Simulation summary

Formula & Case & Method & Remark & Result \\
\hline
amorphous InGaZnO4 & O atom (bonded to 2 In and 1 Ga; 3.16 Å from the defect) at an O vacancy (charge +2; the missing O was bonded to 2 In, 1 Ga and 1 Zn; nearest metals In at 2.3 Å, In at 2.3 Å, Zn at 2.5 Å, Ga at 2.9 Å and Ga at 3.2 Å) & r2SCAN & such values missed their lab check; a learned potential made the glass & ¹⁷O C_Q 5.18 MHz; quadrupolar asymmetry parameter ηQ 0.43 \\
amorphous In-Ga-Zn oxide (In:Ga:Zn = 4:1:1) & O atom (bonded to 3 In; 3.81 Å from the defect) at an O vacancy holding one H (charge +1; as H on metal; the missing O was bonded to 4 In; nearest metals In at 2.0 Å, In at 2.1 Å, In at 2.2 Å, In at 2.8 Å and In at 3.7 Å) & r2SCAN & such values missed their lab check; a learned potential made the glass & ¹⁷O C_Q 4.76 MHz; quadrupolar asymmetry parameter ηQ 0.53 \\
amorphous InGaZnO_x (In/Ga/Zn molar ratio 1/3/2) & O atom (bonded to 2 In and 1 Ga; 3.59 Å from the defect) at an O vacancy holding one H (charge -1; as H on metal; the missing O was bonded to 1 In, 1 Ga and 1 Zn; nearest metals Zn at 1.8 Å, In at 2.3 Å, Ga at 2.8 Å, Zn at 3.2 Å and Ga at 3.5 Å) & LAK on r²SCAN geometries & such values missed their lab check; a learned potential made the glass; metals trap two of the electrons, and in HSE06 such forms are almost never as stable as charge +1; includes a lasting rearrangement of the glass & ¹⁷O C_Q 4.17 MHz \\
amorphous In-Ga-Zn oxide (In:Ga:Zn = 5:1:6) & O atom (bonded to 2 In and 2 Zn at 1.91 to 2.26 Å), defect-free, quenched sample 2 & HSE06 on r²SCAN geometries & such values missed their lab check; a learned potential made the glass & ¹⁷O C_Q 3.19 MHz \\